Q: What does r²SCAN+rVV10 with HSE06 band edges give for the hexagonal MoTe$_2$(0001)/rhombohedral Sb$_2$Te$_3$(0001) heterointerface?
A: The barrier height for holes going from MoTe$_2$ to Sb$_2$Te$_3$ is -0.527 eV and the barrier height for electrons going from Sb$_2$Te$_3$ to MoTe$_2$ is 0.470 eV.

Task: estimate the r²SCAN+rVV10 result for Ta$_2$O$_5$(100) covered by Sb(0001).
Answer: interfacial distance 2.90 Å

Task: estimate the HSE06 with spin–orbit coupling result for the In$_{0.3125}$Al$_{0.3125}$Ga$_{0.375}$As$_{0.625}$Sb$_{0.375}$/In$_x$Al$_{1-x}$As (x = 0.875) heterojunction (substrate: InAs(001)).
Answer: barrier height for electrons going from In$_{0.3125}$Al$_{0.3125}$Ga$_{0.375}$As$_{0.625}$Sb$_{0.375}$ to In$_{0.875}$Al$_{0.125}$As -0.463 eV, barrier height for holes going from In$_{0.3125}$Al$_{0.3125}$Ga$_{0.375}$As$_{0.625}$Sb$_{0.375}$ to In$_{0.875}$Al$_{0.125}$As 0.288 eV, theoretical bandgap of In$_{0.3125}$Al$_{0.3125}$Ga$_{0.375}$As$_{0.625}$Sb$_{0.375}$ 0.662 eV and theoretical bandgap of In$_{0.875}$Al$_{0.125}$As 0.487 eV

Task: estimate the r²SCAN+rVV10 with HSE06 band edges result for Pt$_3$Sn(111)/1L-HfSe$_2$ (remark: this method failed a lab check: a barrier's change between two contacts, against spectra).
Answer: E$_c$ − E$_F$ at the interface 0.307 eV and E$_F$ − E$_v$ at the interface 0.829 eV

Task: estimate the r²SCAN+rVV10 result for P-3m1 La2O3(0001) on Cmcm Ta3N5(001).
Answer: work of separation W$_{sep}$ 2.15 J m⁻², shortest film–substrate distance 1.90 Å and dipole potential step across the interface -0.0837 eV

Q: What does r²SCAN+rVV10 with HSE06 band edges give for the CsCl-type TiTc(100)/β-BiF$_3$(010) interface (remark: this method failed a lab check: a barrier's change between two metals on one substrate)?
A: The E$_F$ − E$_v$ at the interface is 4.38 eV.

Q: What does r²SCAN+rVV10 give for the tetragonal Ti$_5$Se$_4$(110)/rhombohedral InSe(0001) interface?
A: The shortest film–substrate distance is 2.97 Å and the dipole potential step across the interface is -0.550 eV.

Task: estimate the r²SCAN+rVV10 with HSE06 band edges result for F-43m ZnTe(111)B on R-3c Ga2O3(0001).
Answer: barrier height for holes going from ZnTe to Ga$_2$O$_3$ 2.26 eV and barrier height for electrons going from Ga$_2$O$_3$ to ZnTe -0.338 eV

Q: What does r²SCAN+rVV10 give for the cubic PtAl(110)/rhombohedral double perovskite Ba$_2$BiSbO$_6$(11-20) interface?
A: The shortest film–substrate distance is 1.72 Å and the dipole potential step across the interface is 0.725 eV.

Task: estimate the r²SCAN+rVV10 with HSE06 band edges result for the cubic ScSe(100)/orthorhombic perovskite GdGaO$_3$(001) interface (remark: this method failed a lab check: a barrier's change between two metals on one substrate; 4f levels left out).
Answer: E$_c$ − E$_F$ at the interface 1.73 eV and E$_F$ − E$_v$ at the interface 4.10 eV

Q: What does r²SCAN+rVV10 give for Sr-terminated SrHfO$_3$(010) covered by Pd(111)?
A: The interfacial distance is 2.35 Å.

Task: estimate the r²SCAN+rVV10 with HSE06 band edges result for the α-Al(100)/orthorhombic SrZrO$_3$(010) interface (remark: this method failed a lab check: a barrier's change between two metals on one substrate).
Answer: E$_c$ − E$_F$ at the interface 1.13 eV and E$_F$ − E$_v$ at the interface 4.17 eV